{"compound": "Si", "system": "Nbᵢ defect, charge +1, spin 1, about C3v symmetry, nucleus: Nb with 10 Si at 2.44 to 2.81 Å, part of the defect and with the most spin", "method": "DFT-HSE06", "remark": "not checked against measurements; sensitive to the k-mesh", "⁹³Nb quadrupolar coupling constant (C_Q) [MHz]": 24.6, "EFG asymmetry (V_xx − V_yy)/V_zz": 0.00}